Simulation summary

At the PET-MAD, by classical dynamics level, PbFCl-type barium hydride bromide (element: H, temperature: 900, vacancies: 2) (remark: an upper limit) shows a log10 of the H tracer diffusion coefficient (or its upper bound) at 900 K with 2% H vacancies, from MD with a universal interatomic potential of -7.37 cm²/s and a log10 partial ionic conductivity of hydrogen at 900 K with 2% of H sites unoccupied (MD with a universal ML force field, value or upper bound) of -2.83 S/cm.

At the r2SCAN+rVV10 level, Li2AcIn (Fm-3m) shows a shear modulus of elasticity of 21 GPa and an elastic modulus (E) of 53 GPa.

According to hybrid DFT (HSE06), RuSbS (P2_1/c) has a calculated lowest direct bandgap of 1.74 eV and a calculated E_g (with SOC) of 1.50 eV.

At the DFT (r2SCAN) level, BaPt5Ge2 (Immm) shows a bulk modulus K of 144 GPa.